Calculated properties

Task: estimate the DFT-r2SCAN result for monazite-type YPO4.
Answer: highest polar longitudinal frequency 1188 cm-1